DFT results

When orthorhombic CsPO2F2 (Pnma, orthorhombic) is calculated with DFT (r2SCAN), the elastic constant (C11) is 19.4 GPa, the elastic constant (C12) is 15.5 GPa, the elastic constant (C13) is 8.2 GPa, the elastic constant (C22) is 35.3 GPa, the elastic constant (C23) is 13.1 GPa and the elastic constant (C33) is 25.4 GPa. When tetragonal IrFe2O6 (P42/mnm, tetragonal) is calculated with r²SCAN+U, the elastic constant (C11) is 249 GPa, the elastic constant (C12) is 186 GPa, the elastic constant (C13) is 147 GPa, the elastic constant (C33) is 335 GPa, the elastic constant (C44) is 103 GPa and the elastic constant (C66) is 161 GPa. When Zn2CrTa2O8 (P-1) is calculated with r²SCAN+U, the elastic constant (C45) is -0.2 GPa, the elastic constant (C46) is 1.3 GPa and the elastic constant (C56) is -0.7 GPa. We ran r²SCAN+rVV10 on monoclinic C4H16N2O8S2Zn (C2/m, monoclinic) and found that its elastic constant (C11) is 38.8 GPa, its elastic constant (C12) is 8.3 GPa, its elastic constant (C13) is 19.0 GPa, its elastic constant (C22) is 46.0 GPa, its elastic constant (C23) is 11.4 GPa and its elastic constant (C33) is 24.6 GPa.